Calculated properties

According to r2SCAN+rVV10, Rh₂La₂Li (P4/mbm, no. 127) has a mass density of 7.20 g/cc, an energy above the convex hull of competing phases of 117 meV per atom, an atomization energy per atom of 4.85 eV/atom and an electronic DOS g(E_F) of 0.56 per eV per atom.

At the GGA-PBE level, Mn₂UGe₂ (I4/mmm, no. 139) shows an E_form of -0.19 eV/atom.